DFT results

Crystal  Symmetry  System  Functional  dNN(B–O) at q = +3 [angstrom]  Distance of the B atom from the lattice site, charge +3 [angstrom]  dNN(B–O) at q = +2 [angstrom]  Distance of the B atom from the lattice site, charge +2 [angstrom]  dNN(B–O) at q = +1 [angstrom]  Distance of the B atom from the lattice site, charge +1 [angstrom]
ZrSiO4  I41/amd  B on Zr's site  DD-RSH-CAM  1.37  1.48  1.36  1.51  1.37  1.48